With vdW-DF, we obtain for Sn-site In in D019 Ti<sub>3</sub>Sn (1 in 6) (remark: doubtful: it includes the strain energy of another functional's geometry) a substitution energy of 0.5 eV.
With HLE17, we obtain for the (110) facet of BaYNO (Pca2<sub>1</sub>) (10.9 Å film) a calculated smallest direct gap of 1.717 eV.